1. aqueous Si-Si cleavage reaction between NH₃ and the Si(SiH₃)₂(OH)-SiH₃ cluster model of silicon, 3 additional explicit H₂O, etchant at 1 mol L⁻¹, associative reaction path: r²SCAN-D4/SMD//B3LYP-D4 (remark: this method missed its lab check) complexation free energy at 25 °C (reactant complex minus separated reactants) 7.0 kJ/mol, free energy of intermediate 1 (adduct) at 25 °C with respect to the separated reactants 56.4 kJ/mol, Gibbs free energy change at 25 °C from the separated reactants to the second intermediate, with the bond broken and a new group bonded to the central atom 106.6 kJ/mol, ΔG(separated reactants → H-transfer TS3) at 25 °C 98.5 kJ/mol, free energy of the product complex with respect to the isolated reactants at 25 °C -22.8 kJ/mol
2. non-crystalline GeSe₂, reaction Ge-Se + HCl → Ge-Cl + H-Se of one molecule with one Ge-Se bond, one bond chosen as representative, 2.35 Å long, coordination 4 Se at the attacked Ge and 2 Ge at the leaving Se, angle at that Se 107°: PBE0-D3(BJ) on r²SCAN+rVV10 geometries (remark: a learned potential made the glass) calculated HOMO–LUMO gap at Γ of the initial molecule-free cell 2.25 eV, calculated Γ-point band gap of the supercell in the pre-reaction complex 2.29 eV, calculated zone-centre energy gap of the cell at the product geometry 2.37 eV
3. one Y atom adsorbed on bare β-Mo₂N-type tetragonal W₂N(001): rev-vdW-DF2 (remark: the same calculation in r2SCAN+rVV10 missed its lab check on metal adatoms; the surface is metastable, as it has a lower form) E_ads (vs. isolated atom, negative = bound) -4.963 eV
4. Ru at the fcc Rh Σ7 (321)[1̄11] symmetric tilt GB, 1 solute atom per 0.81 nm²: PBEsol (remark: only its sign in r2SCAN was checked against measurements) solute-induced change in the work of separation per solute atom in the Rice-Wang model, solute staying where cleavage leaves it (negative = embrittling) 0.56 eV
5. wurtzite GaN, Pb atom occupying a Ga lattice site (Pb(Ga)), in the q = -1 charge state: r2SCAN mean Bader charge on 3 N atoms at 2.3 Å from the defect centre -1.59 e, Bader partial charge q on one nitrogen atom lying 2.4 Å from the defect center -1.62 e, mean Bader charge on 8 Ga atoms at 3.2 Å from the defect centre 1.61 e, mean Bader charge on 3 Ga atoms at 3.3 Å from the defect centre 1.61 e, Bader partial charge q on one nitrogen atom lying 3.3 Å from the defect center -1.62 e, mean Bader charge on 3 N atoms at 4.9 Å from the defect centre -1.62 e
6. α-quartz SiO2(10-10) with 7.6 vicinal silanols per nm², band of the O-H stretch of hydrogen-bonded OH bonded to Si (the lower in wavenumber of 2 such; one mode per cell) at the reacting site after the step O-H* + HfCl4 → O-HfCl3* + HCl, 1.3 nm² cell: rev-vdW-DF2 (remark: the product may have lower forms) bond length averaged over the stretching bonds 0.991 Å
7. HfZrO4 (Pc), Sc on Hf's site next to a vacancy of O, on the O site with 2 Hf + 1 Zr neighbours at a mean 2.11 Å, net spin 0 μB at charge +1 and 1 μB at charge 0: r2SCAN (remark: the host also self-traps holes; such values missed their lab check) emission FWHM at 0 K for hole capture in charge state 0 0.50 eV
8. clean (111) facet of bixbyite-structured In₂O₃, surface In atom (bonded to 5 O, and to N of the adsorbate; 0.9 Å below the adsorbate-free surface's top heavy atom; one of 2 alike) beside intact adsorbed Hf(NEtMe)4, coverage 0.56 × 10¹⁴ cm⁻²: PBEsol ΔSCF on r²SCAN+rVV10 geometries (remark: its lab check passed, but had no case like this) ΔE_B(In 3d5/2) relative to the substrate line 0.06 eV
9. a-InGaO (In:Ga = 2:1), O atom (bonded to 2 In and 1 Ga; to 3 In and 1 Ga without the defect; 2.78 Å from the defect) at an O vacancy with one H 2.6 Å away (charge -1; as H on metal; the missing O was bonded to 3 In and 1 Ga; the metals nearest to the vacant site are In at 1.7 Å, Ga at 2.2 Å, In at 2.2 Å, Ga at 2.5 Å and Ga at 3.5 Å): r2SCAN (remark: not checked against measurements; a learned potential made the glass; metals trap two of the electrons, and in HSE06 such forms are almost never as stable as charge +1; without the cell's charged background, about 0.2 eV higher per unit of positive charge; with the core hole its sign may differ) ΔE_B(O 1s, initial state) with respect to the pristine-film O average 0.03 eV, initial-state O 1s core-level shift (CLS) from the same atom's binding energy in the pristine structure -0.36 eV
10. Pt at the Cu/TiN coincidence phase boundary with (111) planes facing each other and Ti-terminated TiN, most stable interstitial site that displaces no host atom, one solute atom per 0.66 nm², matched at 4:3 surface cells, rotated by 30°, TiN strained by -2.4% and -2.4%: r2SCAN (remark: not checked against measurements; an idealized interface, with no sites tried inside the TiN) E_seg relative to a substitutional site in bulk Cu (negative if bound) 0.92 eV
11. PbZrO3 (Pbam), Fe on Zr's site: r²SCAN with HSE06 band edges (remark: such peaks were too low in GaN; this method missed its lab check on levels) peak photon energy emitted if hole capture by the -2 charge state is radiative 1.89 eV
12. HCOOH adsorbed on F-terminated Si(100)-(2×1) with one F per dimer atom, intact molecule, surface coverage 0.85 nm^-2: r²SCAN+rVV10 (remark: at best metastable, as a reacted form is lower in r2SCAN+rVV10) surface deformation energy 0.05 eV, E(adsorbate in adsorbed geometry) − E(relaxed free adsorbate) 0.04 eV, ΔE_int of the deformed adsorbate and slab -0.83 eV, change in nonlocal dispersion energy on adsorption -0.20 eV, ΔZPE of adsorption 0.05 eV, highest adsorbate harmonic frequency 3576 cm⁻¹
13. ScAl7N8 (Cm), interstitial Ar, an ordered alloy: r2SCAN (remark: the guest may have taken a host atom's site) Bader charge on Ar for defect charge state q = +3 -0.15 e, Bader charge on Ar for defect charge state q = +2 -0.16 e
14. amorphous In-Ga-Zn oxide (In:Ga:Zn = 2:3:1), O atom (neighbours Ga at 1.84 Å (which has 4 O), Ga at 1.86 Å (4 O), Zn at 2.01 Å (5 O)), defect-free, quenched sample 3: r2SCAN (remark: not checked against measurements; a learned potential made the glass) ΔE_B(O 1s, initial state) with respect to the pristine-film O average -0.14 eV
15. Ag at the coincidence interface of Ru(0001) with N-terminated TiN(111), one solute atom per 1.01 nm², matched at 16:13 surface cells, rotated by 13.9°, TiN strained by 0.3% and 0.3%: RPBE (remark: the same calculation in r2SCAN missed its lab check; an idealized interface, with no sites tried inside the TiN) Rice-Wang change in work of separation per solute atom, solute on the Ru fracture surface (negative if embrittling) -1.29 eV
16. Nb(iPr)Cl₄ + e⁻ → NbCl₄⁻ + (CH3)2CH• (gas phase): ωB97M-V//ωB97X-D3(BJ) (remark: not checked against measurements) thermochemical threshold E_th(0 K) -1.37 eV
17. a-InGaZnO₄ model prepared by cooling at 3 K/ps, O atom (bonded to 2 In and 2 Ga at 1.88 to 2.35 Å), quenched, defect-free, sample ID 6: r²SCAN with semicore states (remark: such values missed their lab check; a learned potential made the glass) ¹⁷O quadrupole coupling constant (C_Q) 2.59 MHz
18. an extra Ir atom in amorphous ZrO2, charge +1, mean over cells' lowest sites: r2SCAN (remark: this method missed its lab check; a learned potential made the glass) d_NN of Ir 1.99 Å
19. fluorinated monoclinic HfO2(-111), with 18.3 F per nm², ligand transfer F* + Al(CH3)3 → CH3* + AlF(CH3)2, which hands CH3 to a top Hf atom (originally bonded to 5 F and 3 O; already with 2 CH3 in place of as many F), 1.31 nm² cell: r²SCAN+rVV10 (remark: this method missed its lab check on barriers; a higher saddle may lie on the way; a surface atom is also pulled from its site; the barrier may be largely the molecule's release from another site; the saddle covers only part of the step; the starting surface has a lower form; the surface is metastable, as it has a lower form) activation barrier relative to the adsorbed state 0.75 eV, energy of the transition state relative to the isolated reactants -0.09 eV, reverse activation energy from the adsorbed products 1.15 eV, overall activation energy with desorption included, taken as the largest climb from any state to a later one 2.28 eV
20. alpha-Al2O3 (R-3c), Hg on Al's site, charge 0, spin 1/2, about C1 symmetry, nucleus: Hg with 6 O at 2.05 to 2.31 Å, part of the defect, 2.2 Å from the atom with the most spin: PBEsol on HSE06 geometries spin density integrated over the atom's Voronoi cell 0.227 electrons
21. Ir (Fm3̄m), brittle cleavage along a (111) sheet of Sc solutes occupying Ir lattice sites, Sc coverage 3.91 atoms nm⁻² or 1 per 4 primitive 1×1 cells, no net cell charge, cleavage through a 2.22 Å interlayer gap: RPBE on rescaled r²SCAN geometries (remark: not checked against measurements) relaxed cleavage energy (sum over both faces) 4.00 J m⁻²
22. amorphous phase of In-Ga-Zn-O with 3:1:2 cation stoichiometry, Zn atom (neighbours O at 1.91, 1.91 and 2.01 Å; H at 1.70 Å; nearest metal In at 2.97 Å; 1.7 Å from the defect) at interstitial H (charge -1; as H on metal; nearest metals Zn at 1.7 Å, In at 1.9 Å, In at 2.2 Å, In at 2.8 Å and In at 3.2 Å): HSE06 ΔSCF on r²SCAN geometries (remark: not checked against measurements; a learned potential made the glass; usually not the lowest form at this charge; without the cell's charged background, about 0.2 eV higher per unit of positive charge) XPS chemical shift ΔE_b of the Zn 2p level relative to its mean in the defect-free film 0.26 eV
23. non-crystalline SnO₂, reaction Sn-O + NH3 → Sn-NH2 + H-O of one molecule with one Sn-O bond, one bond selected for low E_TS, r = 2.01 Å, CN(attacked Sn) = 6 O, CN(leaving O) = 3 Sn, θ(Sn–O–Sn) = 132° and 138° relative to the bond: transition-state theory on r²SCAN+rVV10 (remark: not checked against measurements; a learned potential made the glass; other bonds change too; includes the molecule's move from another atom, where it may react more easily; the attacked bond doesn't fully break; no tunnelling or back reaction) base-10 logarithm of the ZPE-inclusive rate prefactor in s⁻¹ at 25 °C 14.4, base-10 logarithm of the ZPE-inclusive rate prefactor in s⁻¹ at 400 °C 13.5, base-10 logarithm of the ZPE-inclusive rate prefactor in s⁻¹ at 900 °C 13.2
24. (111) face of bare aluminum, ordered monolayer of the alkyne C14H26 (R-C≡CH → RCC* + ½ H2, R = dodecyl), 4.84 molecules per square nanometre, with 1 in the computational cell: rev-vdW-DF2 (remark: this kind of calculation missed its lab check; such tilts were far too large) tilt angle of the tails relative to the surface normal 36 °